Computed values

Compound; Space group; Case; Theory; Remark; Result
monoclinic ZrO2; P21/c; Ru on Zr's site, charge 0, spin 1, about C1 symmetry, nucleus: Zr with 7 O at 2.05 to 2.26 Å, 3.17 Å from the atom with the most spin; DD-PBE0 on HSE06 geometries; "hardly checked against measurements for such a metal; the isotropic part lacks core polarization"; ⁹¹Zr anisotropic hyperfine coupling constant b (A∥ = a + 2b) -1.03 MHz
InGaZnO4 in the amorphous phase; -; "Ga atom (with a share of the trapped electrons; neighbours O at 1.91, 1.98 and 1.98 Å; nearest metal Ga at 2.54 Å; 1.79 Å from the defect) at an O vacancy holding one H (charge -1; as H on metal; the missing O was bonded to 1 In and 2 Ga; nearest metals Ga at 1.7 Å, Ga at 1.8 Å, In at 2.4 Å, Zn at 2.8 Å and Zn at 3.2 Å)"; r2SCAN; "such values missed their lab check; a learned potential made the glass; metals trap two of the electrons, and in HSE06 such forms are almost never as stable as charge +1"; "gallium-71 quadrupolar coupling C_Q -27.7 MHz; EFG asymmetry parameter η 0.39"